Calculated properties

formula, symmetry, system, theory, average volume per atom [A^3/atom]
Ga₂S₂Se, Cc, -2% biaxial strain parallel to (001), r²SCAN, 22.5
K₂HgSiS₄, I4̄2m, -, HISS+SOC, 27.6
Li₃H₃As₂, Pm, -, r²SCAN, 16.0
ullmannite-type IrSbSe, P213, -, MACE-MPA-0 (machine-learned potential), 20.4
Pd₄Si, Cmmm, -, PET-OMat-S (machine-learned potential), 15.5
WNb, P2₁/m, -, AM05, 16.4
KAuCl₂, P6₃/mmc, -, HSE, 39.3
SrCa₃SiGeO₈, C2, -, r²SCAN, 14.0